Simulation summary

Formula  System  Theory  Remark  Kinetic energy of the departing fragment along the surface normal at t = 132.77 fs [eV]  Kinetic energy of the departing fragment along the surface normal at t = 168.73 fs [eV]  Kinetic energy of the departing fragment along the surface normal at t = 207.73 fs [eV]  Kinetic energy of the departing fragment along the surface normal at t = 249.72 fs [eV]
amorphous HfO2 with 2 Br substituted for each O at 2.5 per nm², from the bare surface  recoil ejection of HfBr from the surface, outward-normal kick to the whole HfBr group incl. shared ligands, 3 Hf-O, 3 Hf-Br and 1 Br-Hf bonds to the surface, Hf 1.62 Å below the highest atom, 1.19 nm² cell, 0 K, one trajectory, 20.29 eV recoil, departing fragment = kicked atoms plus ligands that stayed on them, minus any that broke away  r2SCAN molecular dynamics  a learned potential made the glass  3.31  2.15  2.07  1.40